Simulation summary

formula  space group  system  functional  result
CdNiZn<sub>2</sub>  P4/mmm, no. 123  -  PET-OMat-S (machine-learned potential)  G<sub>H</sub> 22.91 GPa; VRH Young's modulus 62.71 GPa; elastic constant C<sub>11</sub> 112.4 GPa; elastic constant C<sub>12</sub> 70.26 GPa; elastic constant C<sub>13</sub> 73.27 GPa; elastic constant C<sub>33</sub> 77.84 GPa
BePbAs2  R3m  -3.6% uniaxial strain along [11-20], other dimensions held  DFT (PBE)  electronic DOS in a window of about ±0.2 eV centered on the Fermi energy 0.133 states/eV per atom; energy relative to the unstrained structure 9.927 meV atom⁻¹; σ (uniaxial, tension positive) -3.613 GPa